MgZn2Hg3S5Se (No. 8) / DFT (PBEsol) / ΔH_f -0.6 eV atom⁻¹
ScZr4TiSi4 (No. 83) / WC (remark: doubtful: it includes the strain energy of another functional's geometry) / ΔH_f -0.9 eV atom⁻¹
Sn2HfO4 (No. 135) / HSE06 hybrid DFT / ΔH_f -2.2 eV atom⁻¹
In4PAs3 (No. 156) / HSE06 hybrid DFT (remark: doubtful: it includes the strain energy of another functional's geometry) / ΔH_f -0.3 eV atom⁻¹
Ga2AlP2As (P3m1) / DFT (PBEsol) / ΔH_f -0.4 eV atom⁻¹
Mg2NbN3 (No. 15) / r2SCAN meta-GGA / ΔH_f -1.2 eV atom⁻¹
RuSi2 (Fm-3m) / OFR2 / ΔH_f -0.2 eV atom⁻¹ [measured: RuSi2 (phase not stated): formation enthalpy = -16 kcal/mol (298 K)]
BTe (R-3m) / rev-vdW-DF2 / ΔH_f 0.2 eV atom⁻¹